First-principles data

Task: estimate the LAK result for H on O's site in a stack of amorphous Al2O3 between TiN(001) electrodes with 5.2 more O per nm² (in a-Al2O3, 8.8 Å from the outermost atomic plane of the electrode at interface 1, coordinated by 3 Al, 8.6×10¹³ cm⁻²) (remark: one site in one model; includes another atom's leaving its site).
Answer: equilibrium defect charge state at the electrode's Fermi level 1 e, Bader electrons gained by the electrode from the defect 0.36 and hydrogen Bader charge -0.82 e

Q: What does DFT-r2SCAN give for interstitial H in a stack of monoclinic HfO2(010) between TiN(001) electrodes with 3.7 extra O per nm² (host: monoclinic HfO2, distance from electrode surface plane: 5.6 Å at interface 1, defects per unit area: 9.4×10¹³ cm⁻²) (remark: one site in one model; the charge is unsure)?
A: The equilibrium defect charge state at the electrode's Fermi level is 1 e.